| Crystal | Space group | System | Functional | Remark | Result |
|---|---|---|---|---|---|
| 3C-SiC | F-43m | Au on Si's site, 3C polytype, charge +1, spin 1, about C1 symmetry, nucleus: C with 4 Si at 1.88 to 1.89 Å, 6.38 Å from the atom with the most spin | r2SCAN on HSE06 geometries | the ground state is unsure; in a test radical the isotropic part was over 25% off the all-electron value | isotropic ¹³C hyperfine coupling a 7.38 MHz; axial ¹³C hyperfine coupling b (A∥ = a + 2b) 1.74 MHz |
| cubic diamond (C) | - | substitutional Be atom neighboring a substitutional O atom, charge -1, spin 1/2, about Cs symmetry, nucleus: C with 3 C at 1.48 to 1.49 Å, with the most spin | HSE06 hybrid DFT | - | isotropic ¹³C hyperfine coupling a 165 MHz; axial ¹³C hyperfine coupling b (A∥ = a + 2b) 79.2 MHz; net spin on the atom (in its Voronoi cell) 0.675 electrons; net s spin on the atom (in its PAW sphere) 0.037 electrons; net p spin on the atom (in its PAW sphere) 0.433 electrons |